First-principles data

## V_O–N complex near the a-SiO₂/a-InGaZnO₄ interface, 3.1 Å into the a-InGaZnO₄ from interface 2
HSE06 results
remark: one site in one model
net spin moment (charge state +2): 1 μB
length of the N atom's shortest bond, to O (charge state +2): 1.360 Å
intrinsic atomic orbital (IAO) charge of the N atom (charge state +2): -0.46 e
largest Hirshfeld spin of one atom, on N (charge state +2): 0.57 μB

## a C dangling bond (backed by three Si, a C adatom over a second-layer C) with added OH near the interface of SiO2 on the polar faces of 4H-SiC, 0.4 Å into the amorphous SiO2 from interface 1, the Si face, (0001), of 4H-SiC against SiO2
HSE06 results
remark: one site in one model; its depth differs with its charge
net spin moment (charge state 0): 0.00 μB